Within DFT-LDA, tetragonal Ge₄SiC [No. 119] is found to have a mean density of states in a window of roughly ±0.4 eV centred on E_F of 0.074 states/eV per atom.
Substitutional Lu on the Y site in monoclinic Ba₂YB₂O₆Cl [No. 11] (1 in every 4 substituted) was studied in optB88-vdW, where its theoretical largest energy gap near the Fermi level equals 4.266 eV and its theoretical energy of the lowest unoccupied state relative to the highest occupied state equals 4.266 eV.